DFT results

compound; case; functional; remark; result
GaN(0001) with three F for every four top Ga atoms; etch step *GaF + *N + HF(g) + H2O(g) → *GaF-F + *N-H + H2O(g), where F is shared with Ga (HF splitting its H-F bond over GaF and N, with H2O as the proton's relay), 1.05 nm² cell, N site starting with 1.95, 1.97, 1.98 and 1.99 Å bonds to Ga; HSE06-D3(BJ)//r2SCAN+rVV10; "not checked against measurements; a barrierless path may exist; a higher saddle may lie on the way; a lower path may exist; other bonds change too; the barrier may be largely the molecule's release from another site; the polar slab has an unscreened field; the saddle covers only a later part of the step"; "activation barrier relative to the adsorbed state 2.58 eV; saddle-point energy relative to the separated reactants -0.57 eV"
α-cristobalite SiO2(101) surface with 4.9 single silanol groups/nm²; "reaction O-W(NtBu)2(NMe2)* + H2O2 → O-W(NtBu)2(OOH)* + HNMe2 (co-reactant's ligand exchange; following O-H* + W(NtBu)2(NMe2)2 → O-W(NtBu)2(NMe2)* + HNMe2; the grafted W is bonded to one O of the surface), cell area 1.63 nm²"; RPBE//r2SCAN+rVV10; r2SCAN+rVV10 missed its lab check on barriers; "energy barrier relative to the adsorbed reactants 0.92 eV; saddle-point energy relative to the reactant asymptote 0.71 eV; transition-state energy relative to the adsorbed products 0.88 eV; overall ΔE‡ including the desorption step (greatest rise from any state to any that follows it) 0.92 eV"
otherwise bare Si(001) 2×1 surface whose outermost layer is Ge; "reaction SiHCl* → SiCl* + H* (decomposition of an adsorbed fragment; the group's H moves to a surface Ge atom that is two bonds from its site) bridging the two atoms of one dimer (Ge and Ge), cell area 2.36 nm²"; RPBE//r2SCAN+rVV10; r2SCAN+rVV10 missed its lab check on barriers; "activation energy 1.04 eV; activation barrier for the reverse reaction 0.70 eV"
β-Si3N4(0001) with 6.0 × 10¹⁴ Cl/cm² and 6.0 × 10¹⁴ NH/cm²; etch step (*N)2(*NH)SiCl + HF(g) + HF(g) → (*N)(*NH)SiClF + *NH + HF(g) (HF breaking the Si-N back bond (to *N), with a second HF as the proton's relay), cell area 1.50 nm²; r2SCAN+rVV10; "this method missed its lab check on barriers; a higher saddle may lie on the way; the saddle covers only a later part of the step"; "activation barrier relative to the adsorbed reactants 1.97 eV; saddle-point energy relative to the separated-reactant asymptote 1.36 eV"
unpassivated Pd(111) surface; reaction N2H4 → NHNH2* + H* (dissociative adsorption), 1.05 nm² supercell; r2SCAN+rVV10; "this method missed its lab check on barriers; r2SCAN+rVV10's magnetism here may be an artefact"; "activation barrier relative to the adsorbed state 1.05 eV; ΔETS with reactants at infinite separation as reference -0.27 eV; activation energy of the reverse reaction 1.04 eV"
clean (110)-oriented GaAs surface; reaction Te (adatom) + As (top layer) → Te (top layer) + As (adatom) (an adatom's exchange into the top layer), 1.35 nm² supercell; rev-vdW-DF2//r2SCAN+rVV10; not checked against measurements; "activation barrier 0.73 eV; activation energy of the reverse reaction 0.60 eV"
otherwise clean InP(110); "reaction AsHC(CH3)3* → AsH* + H* + CH2C(CH3)2(g) (β-hydride elimination; the group's β H atom goes to a surface P atom that is bonded to its site) at two bonded surface atoms (In-AsHC(CH3)3 and P-H), 1.47 nm² cell"; HSE06-D3(BJ)//r2SCAN+rVV10; "not checked against measurements; a lower path may exist"; "activation barrier 2.86 eV; barrier for the back reaction of the adsorbed products 1.20 eV"
Si(111) with every top Si atom bearing a single F; "etch step (*Si)SiF3 + Br(g) → *Si• + SiBrF3(g) (Br• breaking the last Si-Si back bond; once the site has reacted with 2 F2), 1.15 nm² supercell"; RPBE//r2SCAN+rVV10; "r2SCAN+rVV10 missed its lab check on barriers; an adsorbed atom starts beneath the surface; semilocal DFT tends to lower or remove radicals' barriers"; "activation barrier relative to the adsorbed state 0.40 eV; ETS − E_products(ads) 3.02 eV; Ea,overall (largest rise from any state to a later one, incl. desorption) 0.46 eV"
β-PbF2(111) slab; ligand transfer F* + HCl → Cl* + HF, which hands Cl to a top Pb atom (originally bonded to 7 F), 1.35 nm² supercell; HSE06-D3(BJ)//r2SCAN+rVV10; "r2SCAN+rVV10 missed its lab check on barriers; a higher saddle may lie on the way; may include a rearrangement of the surface; no saddle was found; other bonds change too"; energy barrier from the start of the reaction path 0.64 eV
Ge(111) with every top Ge atom bearing a single H; "etch step (*Ge)2GeI2 → the surface without it + GeI2(g) (GeI2 leaving; once the site has reacted with 1 HI), 1.25 nm² supercell"; RPBE//r2SCAN+rVV10; "r2SCAN+rVV10 missed its lab check on barriers; the saddle may be that of another motion"; "activation barrier 0.69 eV; Ea,overall (largest rise from any state to a later one, incl. desorption) 0.70 eV"
otherwise uncovered AlAs(110); reaction CH3* + H* → CH4(g) (recombinative desorption) at two bonded surface atoms (Al-CH3 and As-H), cell area 1.36 nm²; HSE06-D3(BJ)//r2SCAN+rVV10; "r2SCAN+rVV10 missed its lab check on barriers; a higher saddle may lie on the way"; "activation energy 1.43 eV; transition-state energy relative to the adsorbed products 1.56 eV"
hydroxylated monoclinic HfO2(-111) surface bearing 2.3 terminal OH and 2.3 bridging OH per nm²; reaction O-H* + ZrI4 → O-ZrI3* + HI (first ligand exchange), cell area 1.31 nm²; HSE06-D3(BJ)//r2SCAN+rVV10; "r2SCAN+rVV10 missed its lab check on barriers; other bonds change too"; "energy barrier from the path's initial state 1.16 eV; saddle-point energy relative to the reactant asymptote -2.41 eV; reverse activation barrier from an intermediate 1.53 eV; overall ΔE‡ including the desorption step (greatest rise from any state to any that follows it) 1.65 eV"
amorphous-phase GeO2; reaction Ge-O + HBr → Ge-Br + H-O of one molecule with one Ge-O bond, via the lowest-energy TS located among the bonds studied; rev-vdW-DF2 on r2SCAN+rVV10 geometries; "barely checked against measurements; a learned potential made the glass; probably about 0.2 eV too low, to judge by coupled cluster on molecules; the attacked bond doesn't fully break; a higher saddle may lie on the way"; barrier height from the molecule's lowest-energy configuration adjacent to the bond 0.15 eV
hydroxylated rutile SnO2(110) with 4.7 terminal and 4.7 bridging OH groups per nm²; reaction O-H* + GaCl3 → O-GaCl2* + HCl (first ligand exchange), 1.29 nm² supercell; rev-vdW-DF2//r2SCAN+rVV10; "r2SCAN+rVV10 missed its lab check on barriers; a lower path may exist; other bonds change too; sensitive to the slab's thickness"; "activation barrier relative to the adsorbed state 1.18 eV; Ea,overall incl. desorption (largest energy increase from any state to a later one) 1.32 eV"
(110) surface of tantalum carrying 0.8 Cl per nm² on the terrace; etch step *Ta + *Cl → TaCl(g) (the Ta is an adatom, and takes Cl from the terrace), 1.23 nm² supercell; rev-vdW-DF2//r2SCAN+rVV10; "not checked against measurements; a higher saddle may lie on the way; its electronic state is in doubt"; activation barrier 0.69 eV
bare Ni(111); etch step HBr(g) → Br (on 3 Ni) + H (on 3 Ni) (HBr breaking its H-Br bond), 0.83 nm² cell; r2SCAN+rVV10; "not checked against measurements; no saddle was found"; energy barrier from the start of the reaction path 0.00 eV
single-layer MoS2; etch step O3(g) → O (on 1 S) + O2 (near the surface, with no covalent bond to it) (O3 breaking its O-O bond), 1.40 nm² supercell; r2SCAN+rVV10; "not checked against measurements; a spin crossing wasn't calculated"; "activation barrier relative to the adsorbed state 0.59 eV; saddle-point energy relative to the separated reactants 0.32 eV; max_(i<j) (Ej − Ei) along the reaction path 0.59 eV"
OH-terminated β-Ga2O3(010) with 5.8 terminal OH/nm² plus 5.8 bridging OH/nm²; reaction O-H* + In(NMe2)3 → O-In(NMe2)2* + HNMe2 (first ligand exchange), 1.37 nm² supercell; rev-vdW-DF2//r2SCAN+rVV10; "r2SCAN+rVV10 missed its lab check on barriers; a barrierless path may exist; a more strongly bound state lies off this path"; activation barrier relative to the adsorbed state 0.24 eV
bixbyite-structure In2O3(111) fluorinated to 3.4 F per nm²; ligand transfer F* + SiCl2(CH3)2 → Cl* + SiFCl(CH3)2, which hands Cl to a top In atom (originally bonded to 3 O and 3 F), 1.78 nm² supercell; rev-vdW-DF2//r2SCAN+rVV10; "r2SCAN+rVV10 missed its lab check on barriers; the reagent may bind far more strongly at the surface's O"; activation barrier relative to the adsorbed state 0.84 eV
hydroxylated monoclinic ZrO2(-111), with 2.3 terminal OH, 2.3 bridging OH and 2.3 H2O per nm²; reaction O-H* + TiCl4 → O-TiCl3* + HCl (first ligand exchange), 1.33 nm² cell; HSE06-D3(BJ)//r2SCAN+rVV10; "r2SCAN+rVV10 missed its lab check on barriers; a lower path may exist; other bonds change too"; "energy barrier relative to the adsorbed reactants 0.91 eV; saddle-point energy relative to the reactant asymptote -1.54 eV; reverse activation barrier from an intermediate 1.01 eV; overall ΔE‡ including the desorption step (greatest rise from any state to any that follows it) 0.94 eV"
otherwise unpassivated GaSb(110) surface; reaction CH3* + H* → CH4(g) (recombinative desorption) at two top atoms that face each other across a trough (Ga-CH3 and Sb-H), 1.58 nm² supercell; rev-vdW-DF2//r2SCAN+rVV10; r2SCAN+rVV10 missed its lab check on barriers; "activation barrier 1.00 eV; barrier for the back reaction of the adsorbed products 1.95 eV"
amorphous Ta3N5; reaction Ta-N + NH3 → Ta-NH2 + H-N of one molecule with one Ta-N bond, at the bond with the lowest transition state found; r2SCAN on r2SCAN+rVV10 geometries; "barely checked against measurements; a learned potential made the glass; probably about 0.2 eV too low, to judge by coupled cluster on molecules; the search is unsure in glasses with a metal; the molecule may have easier ways to react; the attacked bond doesn't fully break; includes the molecule's move from another atom, where it may react more easily"; barrier height from the molecule's lowest-energy configuration adjacent to the bond 0.52 eV
bare TiN(100); reaction MeOH → OMe* + H* (dissociative adsorption), 1.16 nm² cell; rev-vdW-DF2//r2SCAN+rVV10; "r2SCAN+rVV10 missed its lab check on barriers; its electronic state is in doubt"; "activation barrier relative to the adsorbed state 0.39 eV; ΔETS with reactants at infinite separation as reference -0.34 eV; activation energy of the reverse reaction 0.29 eV"
clean GaAs(110); "reaction Sb(CH3)3(g) → Sb(CH3)2* + CH3* (dissociative adsorption; Sb(CH3)2 goes to the As atom and CH3 to the Ga atom) at two top atoms that face each other across a trough (bare Ga and bare As), 1.35 nm² cell"; RPBE//r2SCAN+rVV10; "r2SCAN+rVV10 missed its lab check on barriers; a higher saddle may lie on the way"; "activation barrier relative to the adsorbed state 1.40 eV; ΔETS with reactants at infinite separation as reference 1.27 eV; activation energy of the reverse reaction 0.95 eV"
clean InAs(001) β2(2×4); reaction Ga(CH3)3(g) → Ga(CH3)2* + CH3* (dissociative adsorption) at the two atoms of one dimer (bare As and bare As), upper dimer, 2.96 nm² supercell; rev-vdW-DF2//r2SCAN+rVV10; r2SCAN+rVV10 missed its lab check on barriers; "activation barrier relative to the adsorbed state 1.18 eV; ΔETS with reactants at infinite separation as reference 0.62 eV; activation energy of the reverse reaction 1.67 eV; ΔE‡_overall, largest rise from any state to a subsequent one 1.18 eV"
(0001)-oriented cobalt with a clean surface; etch step SF6(g) → F (on 3 Co) + SF5 (on 2 Co), where the SF5 is held only through its F, with no bond from its S to the surface (SF6 breaking its S-F bond), 0.84 nm² supercell; rev-vdW-DF2//r2SCAN+rVV10; "not checked against measurements; a lower path may exist"; "activation barrier relative to the adsorbed state 0.15 eV; saddle-point energy relative to the separated reactants -0.03 eV; activation energy of the reverse reaction 2.52 eV; max_(i<j) (Ej − Ei) along the reaction path 0.15 eV"
LiF(100); ligand transfer F* + HI → I* + HF, which hands I to a top Li atom (originally bonded to 5 F), 1.18 nm² supercell; ωB97M-V//r2SCAN+rVV10; "r2SCAN+rVV10 missed its lab check on barriers; no saddle was found; the ligand ends on another atom"; activation barrier relative to the adsorbed state 0.59 eV
β-ZrF4(100) + 1 ZrF4 unit; ligand transfer F* + SOCl2 → Cl* + SOFCl, which hands Cl to the added Zr atom (originally bonded to 6 F), 1.54 nm² supercell; HSE06-D3(BJ)//r2SCAN+rVV10; "r2SCAN+rVV10 missed its lab check on barriers; a higher saddle may lie on the way; the barrier may be largely the molecule's release from another site"; "activation barrier relative to the adsorbed state 1.39 eV; saddle-point energy relative to the separated reactants 0.42 eV; ETS − E_products(ads) 0.58 eV; Ea,overall (largest rise from any state to a later one, incl. desorption) 1.39 eV"
clean InN(0001)-2×2 with In adatoms; "reaction GeH4(g) → GeH3* + H* (dissociative adsorption; GeH3 goes to the In rest atom and H to the In adatom) at an adatom and the nearest rest atom (bare In and bare In), 1.30 nm² cell"; RPBE//r2SCAN+rVV10; "r2SCAN+rVV10 missed its lab check on barriers; its electronic state is in doubt; the path was followed in a higher electronic state; the surface has already gained unpaired spins"; "activation barrier relative to the adsorbed state 0.73 eV; ΔE‡_overall, largest rise from any state to a subsequent one 0.82 eV"